crystal & space group & case & method & result \\
\hline
Co$_{2}$Mn$_{2}$GeSi & P2$_{1}$/m, monoclinic & (101) facet, slab: large & RPBE & RPBE ΔE$_{ads}$(*C) 1.82 eV; RPBE ΔE$_{ads}$(*O) -0.25 eV; ΔE_C* − ΔE_O* (RPBE) 2.06 eV \\
RbAs$_{4}$O$_{6}$BF$_{4}$ & F$\bar{4}$3m, cubic & - & r²SCAN & theoretical band gap 4.4 eV \\
VCu$_{2}$AgTe$_{4}$ & P$\bar{4}$2m, tetragonal & - & DD-r2SCANH with spin-orbit coupling & theoretical band gap 1.1 eV \\
W$_{3}$ZrScC$_{5}$ & Pmn2$_{1}$, orthorhombic & - & r²SCAN & magnetic moment 0.0 μ_B/atom \\